First-principles data

Formula; Space group; System; Theory; Remark; Result
ThTaN3; Pnma; -; DD-r²SCANH with spin-orbit coupling; -; DD-r²SCANH direct–fundamental gap difference E_g,dir − E_g 0.00 eV
zircon-type YAsO4; #141; -; HSE06; -; static relative permittivity 9.3
(112)-oriented tetragonal SrCuGe3 surface; #107; -; r²SCAN; -; surface energy σ 0.67 J m⁻²
monoclinic Mg5VO6; #12; -; HSE06; -; net spin moment 0.00 μB/atom
BaPd2Zn2; I4/mmm; -; r²SCAN; -; volume per atom 21.2 Å³/atom
stannite Cu2ZnSiTe4; #121; -; a fit to the RPA's screening (on r²SCAN's bands); -; inverse screening length 1.19 Å⁻¹
rhombohedral Pb3Bi2Te2Se4; #166; -; r²SCAN+rVV10; without spin-orbit coupling; calculated band-gap energy 0.58 eV
Y3BiO6; R-3; -; the study of doping limits (r²SCAN, against HSE06's band edges); -; "E_C − E_F at the n-type doping limit 2.20 eV; p-type pinning energy relative to the VBM 0.54 eV"
orthorhombic HoFeCo; #74; -; r²SCAN; 4f levels left out; calculated band-gap energy 0.00 eV
Ti2GaC MAX phase; -; -; GGA-PBEsol; -; formation energy per atom -0.82 eV/atom
tetragonal Y4Sb2O; #139; -; r²SCAN; -; volume per atom 24.4 Å³/atom
zinc-blende GaAs; F-43m; Co on Ga's site; the study of a defect (r²SCAN, against HSE06's band edges); -; mid-gap defect formation energy in the most favourable chemical-potential limit 0.78 eV